| Compound | Space group | System | Method | Strain energy per atom [meV atom⁻¹] | σ$_{uniaxial}$ (tensile > 0) [GPa] |
|---|---|---|---|---|---|
| Ti-Mo-Ni compound TiMo$_2$Ni$_9$ | #160 | uniaxial ε_[0001] = +1%, ε$_⊥$ = 0 | EAM (force field) | 1.008 | 2.640 |